Computed values

According to HSE06 on r²SCAN geometries, an O atom (bonded to 4 Zn; 3.63 Å from the defect) at an O vacancy holding one H (charge +1; as H on metal; the missing O was bonded to 1 In and 2 Ga; nearest metals In at 2.0 Å, Ga at 2.7 Å, Ga at 2.9 Å, Zn at 3.2 Å and Zn at 3.3 Å) in InGaZnO4 (amorphous, low density, 4.75 g/cm³) (remark: such values missed their lab check; a learned potential made the glass; includes a lasting rearrangement of the glass) has a C_Q(¹⁷O) of 2.50 MHz.